First-principles data

transition-state theory on rev-vdW-DF2//r²SCAN+rVV10 (no better than guessing on published processes) predicts that the initial uptake of GaCl3 with no inhibitor on bare Mo(110) vs. a-Al<sub>2</sub>O<sub>3</sub> (7.2 OH/nm²) (precursor gas at 10 Pa) (remark: this method missed its lab check on sticking probabilities; first steps on ideal surfaces, not a film's selectivity; one patch of a glass that a learned potential made; the slab has a lower form; this approach missed its lab check on selectivity; uptake on Al2O3 may be too high; uptake on Mo(110) may be too high) has a log10(R_Mo(110)/R_Al<sub>2</sub>O<sub>3</sub>) for uptake at 250 °C of 0.2 and a log10(R_Mo(110)/R_Al<sub>2</sub>O<sub>3</sub>) for uptake at 350 °C of 0.6.